AgClCs2 (Cmcm, #63), neutral missing Cs atom (v_Cs) (7-fold site), 40-atom supercell, referenced to the pure elements | hybrid DFT (HSE06) (remark: doubtful: it includes the strain energy of another functional's geometry) | formation energy: 1.0 eV
Ge9Si2Sn (P-4m2, #115), neutral interstitial F atom (F_i), 48-atom supercell, referenced to the pure elements | hybrid DFT (HSE06) (remark: doubtful: it includes the strain energy of another functional's geometry) | formation energy: -1.6 eV
Mo4S7Te (P3m1, #156), neutral missing S atom (v_S) (site 3 of 7), 36-atom supercell, referenced to the pure elements | DFT (r2SCAN) (remark: doubtful: it includes the strain energy of another functional's geometry) | formation energy: 3.1 eV
Sn4Ge9Si3 (P1), neutral Si vacancy (next to 3 Ge and 1 Sn), 32-atom cell, from the pure elements | hybrid DFT (HSE06) (remark: doubtful: it includes the strain energy of another functional's geometry) | formation energy: 1.9 eV
BaLa2O4 (Cmcm, #63), neutral Ba self-interstitial (Ba_i), 28-atom supercell, referenced to the pure elements | WC (remark: doubtful: it includes the strain energy of another functional's geometry) | formation energy: 4.4 eV
La2Ti2O7 (C2/m), neutral Ti vacancy, 33-atom cell, from the pure elements | MACE-MPA-0 (machine-learned potential) | formation energy: 12.7 eV
Ir2MnV (P4/mmm, #123), neutral missing Ir atom (Va_Ir), 32-atom supercell, referenced to the pure elements | DFT (r2SCAN) (remark: doubtful) | formation energy: 2.7 eV
Ag5Ca2Zn5 (Pmmm, #47), neutral missing Ca atom (v_Ca) (next to 6 Ag and 12 Zn), 24-atom supercell, referenced to the pure elements | DFT-PBEsol | formation energy: 2.6 eV
AlCuTe2, neutral missing Cu atom (v_Cu) in a sheet, 36-atom supercell, referenced to the pure elements | PET-OMat-S (machine-learned potential) | formation energy: 0.1 eV
A15 W3Si (Pm-3n), neutral Si vacancy, 32-atom cell, Si-rich | DFT-PBEsol | formation energy: 3.1 eV
Li2SnGeS4 (Cm), neutral Ge vacancy, 32-atom cell, from the pure elements | DFT-PBEsol | formation energy: 3.6 eV
HfPtS6Zr (P3m1, #156), neutral missing S atom (v_S) (site 1 of 6), 36-atom supercell, referenced to the pure elements | rVV10 | formation energy: 4.2 eV